When hole-type charge carriers in CuAu-type CuInSe2 is calculated with HSE06 with spin–orbit coupling, the Seebeck coefficient at 900 K (doping 1e+18 per cm³) is 120 μV/K, the Seebeck coefficient at 900 K (doping 1e+19 per cm³) is 470 μV/K, the Seebeck coefficient at 900 K (doping 1e+20 per cm³) is 294 μV/K and the Seebeck coefficient at 900 K (doping 1e+21 per cm³) is 138 μV/K. When hole-type charge carriers in CaAl12O19 (space group P63/mmc) is calculated with HSE06 with spin–orbit coupling, the Seebeck coefficient at 900 K (doping 1e+18 per cm³) is 659 μV/K, the Seebeck coefficient at 900 K (doping 1e+19 per cm³) is 461 μV/K, the Seebeck coefficient at 900 K (doping 1e+20 per cm³) is 263 μV/K and the Seebeck coefficient at 900 K (doping 1e+21 per cm³) is 73 μV/K. We ran HSE06 with spin–orbit coupling on mobile electrons in LaPdP (space group P63/mmc) and found that its Seebeck coefficient at 900 K (doping 1e+19 per cm³) is -6 μV/K. When mobile electrons in ordered Zr0.5Ti0.5O2 (space group P1) is calculated with r2SCAN with spin–orbit coupling (remark: The electrons are so heavy that they may hop rather than move in bands, which the calculation assumes), the Seebeck coefficient at 900 K (doping 1e+18 per cm³) is -810 μV/K and the Seebeck coefficient at 900 K (doping 1e+20 per cm³) is -413 μV/K. We ran HSE06 with spin–orbit coupling on holes in SrO2 (space group Pnma) and found that its Seebeck coefficient at 900 K (doping 1e+19 per cm³) is 657 μV/K. We ran HSE06 with spin–orbit coupling on hole-type charge carriers in Sn2Sb2Te4S (space group P-3m1) and found that its Seebeck coefficient at 900 K (doping 1e+18 per cm³) is 48 μV/K and its Seebeck coefficient at 900 K (doping 1e+21 per cm³) is 94 μV/K. We ran HSE06 with spin–orbit coupling on mobile electrons in Y2(SO4)3 (space group R-3c) (remark: The electrons are so heavy that they may hop rather than move in bands, which the calculation assumes) and found that its Seebeck coefficient at 900 K (doping 1e+18 per cm³) is -852 μV/K, its Seebeck coefficient at 900 K (doping 1e+19 per cm³) is -653 μV/K, its Seebeck coefficient at 900 K (doping 1e+20 per cm³) is -456 μV/K and its Seebeck coefficient at 900 K (doping 1e+21 per cm³) is -264 μV/K. We ran HSE06 with spin–orbit coupling on electrons in beta-Sn2P2O7 (space group P-1) and found that its Seebeck coefficient at 900 K (doping 1e+21 per cm³) is -55 μV/K. We ran r2SCAN with spin–orbit coupling on hole-type charge carriers in C4H5LiO2 (space group C2/c) and found that its Seebeck coefficient at 900 K (doping 1e+21 per cm³) is 153 μV/K. When mobile electrons in Ba5Sb4 (space group Cmce) is calculated with r2SCAN with spin–orbit coupling (remark: The undoped crystal's own electrons and holes change the coefficient by 10 μV/K or more up to 10¹⁹ per cm³ at 600 K and up to 10²⁰ at 900 K, and the second set's often at heavier doping and lower temperature too. Those values, of which some even have their sign reversed, hang on the gap, and on giving electrons and holes the same relaxation time. r2SCAN usually makes a gap too narrow. HSE06 gives these bands a gap of 0.69 eV), the Seebeck coefficient at 900 K (doping 1e+19 per cm³) is 3 μV/K. We ran HSE06 with spin–orbit coupling on electrons in Sr5Nb4O15 (space group P-3c1) and found that its Seebeck coefficient at 900 K (doping 1e+18 per cm³) is -794 μV/K, its Seebeck coefficient at 900 K (doping 1e+19 per cm³) is -596 μV/K, its Seebeck coefficient at 900 K (doping 1e+20 per cm³) is -399 μV/K and its Seebeck coefficient at 900 K (doping 1e+21 per cm³) is -209 μV/K. When mobile electrons in K(HF)(H2PO4) (space group P21/c) is calculated with HSE06 with spin–orbit coupling, the Seebeck coefficient at 900 K (doping 1e+20 per cm³) is -171 μV/K. We ran HSE06 with spin–orbit coupling on hole-type charge carriers in CaBi2O6 (space group P-31m) (remark: The holes are so heavy that they may hop rather than move in bands, which the calculation assumes) and found that its Seebeck coefficient at 900 K (doping 1e+18 per cm³) is 921 μV/K, its Seebeck coefficient at 900 K (doping 1e+19 per cm³) is 723 μV/K, its Seebeck coefficient at 900 K (doping 1e+20 per cm³) is 524 μV/K and its Seebeck coefficient at 900 K (doping 1e+21 per cm³) is 328 μV/K.